According to PBEsol ΔSCF on r2SCAN geometries, a Hg atom occupying a Sn lattice site in rutile O2Sn (charge -2, atom: O with 2 Sn at 1.97 to 1.98 Å and 1 Hg at 2.29 Å, 2.3 Å from the defect) (remark: such values missed their lab check) has a core-level O 1s binding-energy shift (relative to the perfect crystal) of -1.53 eV.
At the r2SCAN+rVV10 level, polar orthorhombic (Pca21) Hf0.5Zr0.5O2 with Al on 6.25% of the cation sites and Ta on 6.25% of the cation sites (fully relaxed, one Hf14Zr14Al2Ta2O64 special quasirandom structure (SQS), single-domain, x_1 along the long axis and x_3 along P, with P referenced to fluorite) (remark: not checked against measurements) shows a piezoelectric constant e33 of -1.70 C/m², a piezoelectric constant e31 of -2.40 C/m², a piezoelectric constant e32 of -1.83 C/m², a piezoelectric constant e15 of -0.40 C/m² and a piezoelectric constant e24 of 0.74 C/m².
At the r2SCAN-D4//ωB97X-D3(BJ) level, the gas-phase dissociative ionization e⁻ + Ir(MeCp)(CO)2 → Ir(CO)2 + MeCp⁺ + 2 e⁻ (remark: not checked against measurements; a ground state's spin is unsure) shows a thermochemical threshold energy at 0 K of 11.88 eV.
At the HSE06 on r2SCAN geometries level, Ia-3 In2O3 with 9.5×10²⁰ Al atoms/cm³ occupying 3.12% of the In positions (ordered array of neutral impurities, 6 nearest-neighbor O, pure host's r2SCAN lattice, local symmetry -3, spin-orbit coupling neglected) (remark: not checked against measurements; another form is close in energy, and other methods may prefer it) shows a shift on doping of the lowest level into which the valence band edge splits of -0.229 eV, a spectral weight of the lowest level into which the valence band edge splits of 7 %, a shift on doping of the second-lowest level into which the valence band edge splits of 0.036 eV and a spectral weight of the second-lowest level into which the valence band edge splits of 88 %.